Simulation summary

Gd8Sc8W7TeO48 [P1], gap: HSE06, wavelength: 193, period: 100, width: 30, height: 150 / r2SCAN with the gap of HSE06, with independent particles / optical constant n of the film at a wavelength of 193 nm: 2.19 / imaginary refractive index k of the film at 193 nm: 1.17
SrZnSbF [R-3m] / r2SCAN meta-GGA / formation energy per atom: -1.9 eV per atom
AlGe2S4 [#227] / r2SCAN+rVV10 / total magnetic moment per atom: 0.0 Bohr magnetons per atom
I3Li2 [#12] / r2SCAN+D4 / theoretical density: 4.30 g cm⁻³ / decomposition energy (negative if stable): 29 meV per atom
AsNb2Si3 [#99] / r2SCAN meta-GGA / total magnetic moment per atom: 0.0 Bohr magnetons per atom
Cr11Cs2Rb8Te16 [#8], temperature: 300 / r2SCAN meta-GGA (remark: without scattering by spins) / κL along the highest-κ direction at 300 K (r2SCAN, BTE): 0.35 W/m-K / average lattice thermal conductivity κL at 300 K without isotope scattering (Boltzmann transport equation, r2SCAN): 0.28 W/m-K / lattice thermal conductivity along the a axis at 300 K from the Boltzmann transport equation with r2SCAN: 0.35 W/m-K / lattice thermal conductivity along the b axis at 300 K (BTE, r2SCAN): 0.17 W/m-K / lattice thermal conductivity along [001] at 300 K obtained by solving the BTE with r2SCAN force constants: 0.30 W/m-K
GeO4Ti [#65] / r2SCAN meta-GGA / formation energy per atom: -2.6 eV per atom
BiLuSe2 [#166] / r2SCAN+rVV10 / formation energy per atom: -1.3 eV per atom
OsIrGeAs3 [Pm] / r2SCAN+rVV10 / total magnetic moment per atom: 0.0 Bohr magnetons per atom
Zr2Al5Si [P21/m], (001) surface / r2SCAN meta-GGA / vacuum work function: 4.1 eV
BCuGe2P4 [#121] / HSE06+D3 / theoretical E_gap: 0.6 eV
Ga8Mg2Ni9 [#191] / r2SCAN meta-GGA / formation energy per atom: -0.4 eV per atom
Al6Si6B7N7Se6 [P3] / HSE06 hybrid DFT / theoretical Eg^dir: 2.53 eV
BeS2Zn [#33] / r2SCAN meta-GGA / theoretical Eg^dir: 4.06 eV
Na12Sr2Ca(CN2)9 [P-3m1] / r2SCAN meta-GGA / mean atomic volume: 13 Å³ per atom
Al9Co3Y2 [#15] / r2SCAN meta-GGA / vF: 3.38 10⁵ m/s